First-principles data

Within r2SCAN, Mg3GaN3 [Cc, no. 9] is found to have a D_calc of 3.53 g/cc, a ΔE vs. competing phases of 163 meV per atom and a cohesive energy per atom of 3.87 eV per atom.
Within r2SCAN, Ti2CrSn4 [P-1] is found to have a D_calc of 6.89 g/cc, a ΔE vs. competing phases of 62 meV per atom, a cohesive energy per atom of 3.85 eV per atom and a D(EF) of 0.54 per eV per atom.